PBE gives HfNbTi2O8 (space group Pmmm, no. 47) (remark: doubtful) a density of states within about 0.4 eV of the Fermi level of 0.330 states/eV per atom and a spin polarisation near the Fermi level of 20.04 %.

MS2 predicts that Hf3TaSi8 (space group C222) has a density of states within about 0.4 eV of the Fermi level of 0.234 states/eV per atom.

PBEsol predicts that Zr4AlN3 (space group P63/mmc, no. 194) (pressurized to 7.5 GPa) has a density of states within about 0.4 eV of the Fermi level of 0.243 states/eV per atom.

PW91 predicts that Ti3V2Si3 (space group P63/mcm, no. 193) ((10-10)-plane biaxial strain: +1.5%) has a density of states within about 0.4 eV of the Fermi level of 0.702 states/eV per atom.

r²SCAN predicts that WRuIr2O8 (space group Cmmm, no. 65) ((100)-plane biaxial strain: -3%) has a density of states within about 0.4 eV of the Fermi level of 0.334 states/eV per atom, an energy relative to the unstrained cell of 44.12 meV/atom and a mean in-plane stress, positive in tension of -22.53 GPa.

PBEsol predicts that NaFeMnO4 (space group Imma, no. 74) (uniaxial [001] strain of +0.75%) has a density of states within about 0.4 eV of the Fermi level of 0.345 states/eV per atom, a spin polarisation near the Fermi level of -10.16 % and a largest spin moment on one atom of 3.827 μB.

WC predicts that TiZrMo4N6 (space group P3m1, no. 156) has a density of states within about 0.4 eV of the Fermi level of 0.410 states/eV per atom.

optB88-vdW predicts that ZrTa2N3 (space group C2/m, no. 12) (pressurized to 5 GPa) has a density of states within about 0.4 eV of the Fermi level of 0.382 states/eV per atom.

PBE gives NiCuIn2 (space group C2/m, no. 12) a density of states within about 0.4 eV of the Fermi level of 0.369 states/eV per atom.

PBE predicts that In2HfWO7 (space group Cm, no. 8) has a density of states within about 0.4 eV of the Fermi level of 0.352 states/eV per atom.

PBEsol gives Li2WO3 (space group C2/c, no. 15) a density of states within about 0.4 eV of the Fermi level of 0.224 states/eV per atom.

PBE gives HfZr2TiSi8 (space group Cm) a density of states within about 0.4 eV of the Fermi level of 0.267 states/eV per atom.

PBEsol gives HfZrTa2O8 (space group Pm, no. 6) (uniaxial [100] strain of -1.5%) a density of states within about 0.4 eV of the Fermi level of 0.387 states/eV per atom, an energy relative to the unstrained cell of 1.633 meV/atom and a uniaxial stress, positive in tension of -3.059 GPa.

PBEsol gives ZrCo6Ge6 (space group P6/mmm, no. 191) a density of states within about 0.4 eV of the Fermi level of 0.784 states/eV per atom.

LDA gives TaNbCN (space group R3m, no. 160) a density of states within about 0.4 eV of the Fermi level of 0.307 states/eV per atom.

PBE gives Hg3Cd3STe5 (space group Pmmm, no. 47) (pressurized to 3 GPa) a density of states within about 0.4 eV of the Fermi level of 0.359 states/eV per atom.